First-principles data

| formula | symmetry | functional | maximum magnitude of the atomic-sphere moment μ(Ta) [Bohr magnetons] |
|---|---|---|---|
| Ta3RuS8 | Imm2, no. 44 | hybrid DFT (HSE06) | 0.33 |